First-principles data

Crystal & Space group & Functional & Result \\
\hline
CoPd2Cu & R-3m & DFT (r2SCAN) & worst-axis resistivity scaling figure of merit ρ$_0$ × λ 11.4 ×10⁻¹⁶ Ω m²; spin polarisation of the current 27 % \\
HfTa$_2$Mo & P4/mmm, no. 123 & DFT (r2SCAN) & worst-axis resistivity scaling figure of merit ρ$_0$ × λ 10.9 ×10⁻¹⁶ Ω m² \\
Sr5Ca & Pmmn & DFT (r2SCAN) & worst-axis resistivity scaling figure of merit ρ$_0$ × λ 29.7 ×10⁻¹⁶ Ω m²; spin polarisation of the current 15 % \\
La$_2$MnN$_4$ & Pnma, no. 62 & DFT (r2SCAN) & worst-axis resistivity scaling figure of merit ρ$_0$ × λ 82.8 ×10⁻¹⁶ Ω m²; spin polarisation of the current 100 % \\
NbVW6 & P4/mmm & DFT (r2SCAN) & worst-axis resistivity scaling figure of merit ρ$_0$ × λ 9.92 ×10⁻¹⁶ Ω m² \\
PtCu2Au6 & C2/m & DFT (r2SCAN) & worst-axis resistivity scaling figure of merit ρ$_0$ × λ 11.0 ×10⁻¹⁶ Ω m² \\
Ta3NbZn8 & P3m1 & DFT (r2SCAN) & worst-axis resistivity scaling figure of merit ρ$_0$ × λ 33.1 ×10⁻¹⁶ Ω m² \\
Ta2RhGa3 & P63/mmc & DFT (r2SCAN) & worst-axis resistivity scaling figure of merit ρ$_0$ × λ 22.7 ×10⁻¹⁶ Ω m² \\
BaPd2SnSb & P4/nmm & DFT (r2SCAN) & worst-axis resistivity scaling figure of merit ρ$_0$ × λ 26.8 ×10⁻¹⁶ Ω m² \\
CoSn$_4$ & P3$_1$21, no. 152 & DFT (r2SCAN) & worst-axis resistivity scaling figure of merit ρ$_0$ × λ 70.4 ×10⁻¹⁶ Ω m² \\
Sr2Ge2Bi & P4/mbm & r²SCAN+rVV10 & worst-axis resistivity scaling figure of merit ρ$_0$ × λ 40.2 ×10⁻¹⁶ Ω m² \\
Fe$_2$VSe$_4$ & C2/m, no. 12 & DFT (r2SCAN) & worst-axis resistivity scaling figure of merit ρ$_0$ × λ 383 ×10⁻¹⁶ Ω m² \\
Y3RhSn3 & C2/m & DFT (r2SCAN) & worst-axis resistivity scaling figure of merit ρ$_0$ × λ 44.7 ×10⁻¹⁶ Ω m² \\
Sc$_4$MnRu$_5$ & P4/mmm, no. 123 & DFT (r2SCAN) & worst-axis resistivity scaling figure of merit ρ$_0$ × λ 20.5 ×10⁻¹⁶ Ω m² \\
Ba$_2$Au$_2$Al$_6$Si$_3$ & I4mm, no. 107 & DFT (r2SCAN) & worst-axis resistivity scaling figure of merit ρ$_0$ × λ 75.0 ×10⁻¹⁶ Ω m² \\
La2PdCu3Sb4 & P-4m2 & DFT (r2SCAN) & worst-axis resistivity scaling figure of merit ρ$_0$ × λ 101 ×10⁻¹⁶ Ω m² \\
Ca$_2$Y$_2$Zn$_3$ & R$\bar{3}$m, no. 166 & DFT (r2SCAN) & worst-axis resistivity scaling figure of merit ρ$_0$ × λ 53.9 ×10⁻¹⁶ Ω m² \\
Zr$_7$As$_2$P$_2$ & Imm2, no. 44 & DFT (r2SCAN) & worst-axis resistivity scaling figure of merit ρ$_0$ × λ 46.9 ×10⁻¹⁶ Ω m² \\
Y3MgPd12 & P4/mmm & DFT (r2SCAN) & worst-axis resistivity scaling figure of merit ρ$_0$ × λ 19.8 ×10⁻¹⁶ Ω m² \\
ZnIn$_2$Sn & P4/mmm, no. 123 & DFT (r2SCAN) & worst-axis resistivity scaling figure of merit ρ$_0$ × λ 9.09 ×10⁻¹⁶ Ω m² \\
SrAg & Pnma, no. 62 & DFT (r2SCAN) & worst-axis resistivity scaling figure of merit ρ$_0$ × λ 30.7 ×10⁻¹⁶ Ω m² \\
LaRu2AlC & Cmcm & DFT (r2SCAN) & worst-axis resistivity scaling figure of merit ρ$_0$ × λ 28.8 ×10⁻¹⁶ Ω m² \\
Ba$_2$GaGeTe$_5$ & Cmc2$_1$, no. 36 & r²SCAN+rVV10 & worst-axis resistivity scaling figure of merit ρ$_0$ × λ 486 ×10⁻¹⁶ Ω m² \\
Ba$_3$Ga$_2$Al$_2$ & Immm, no. 71 & DFT (r2SCAN) & worst-axis resistivity scaling figure of merit ρ$_0$ × λ 163 ×10⁻¹⁶ Ω m²; spin polarisation of the current 4 % \\